First-principles data

Zn₂Ge₂As₃P (C2) / DFT-r2SCAN / Kurtz–Perry effective second-harmonic generation coefficient d_KP 144 pm/V / largest nonlinear optical coefficient d with fundamental and second harmonic polarised in the same direction 209 pm/V / Miller coefficient 0.092 pm/V